quartz (SiO2) (space group P3_221, No. 154), P-Hf pair (P_Si–Hf_Si), charge 0, spin 1/2, about C1 symmetry, nucleus: Hf with 5 O at 1.91 to 2.82 Å, part of the defect, 3.17 Å from the atom with the most spin / DD-PBE0 on HSE06 geometries (remark: this charge is never the stable one) / net spin on the atom (in its Voronoi cell): 0.001 electrons
Cu (space group Fm-3m, No. 225), bismuth as a solute on the (100) face, unreconstructed, with the step along [011], on the vicinal (9 -1 1) surface with terraces 11.4 Å wide, one Bi per 7.6 Å of step, relative to Bi in place of a top-layer Cu atom in the terrace's middle / r²SCAN+rVV10 on rescaled PBEsol geometries (remark: not checked against measurements; the guest largely left this site as it relaxed) / site energy (in place of a top-layer Cu atom at the step's foot): 0.79 eV
hexagonal GaN, F-P pair (F_i–P_N), charge +3, C1 symmetry / r²SCAN (remark: the structure may be metastable in r2SCAN) / bond length P-N (the shortest at the defect): 1.708 Å / bond length F-Ga (the shortest at the defect): 1.929 Å / net spin moment: 0 μB
breaking of the In-N bond in a cluster model of InN, In(OH)F(H2O)-NHIn(OH)2(H2O), on reaction with HCl in the aqueous phase, 3 further explicit waters, etchant at 1 mol/L, its parts already together, a path on which the metal first binds the new group / ωB97M-V/SMD//B3LYP-D4 (remark: this method missed its lab check; the metal has fewer neighbors than in many solids, so may react far more easily than its film; the metal may hold too few waters; ωB97M-V's barriers on metals are below measured ones; forms with a further bridge, which can be much lower, were left out) / log10 of the Eyring rate per bond in s⁻¹ (25 °C, 1 mol/L of preassociated etchant): 1.2